formula; symmetry; case; theory; remark; substitution energy [eV]
tetragonal FePt3; #123; Au(Fe) center, 1 in 8; r2SCAN; -; 1.5
beta-ZnB4O7; -; Al(B) center (site 1 of 2), 1 in 16; r2SCAN; doubtful: two programs disagree under PBEsol; -1.2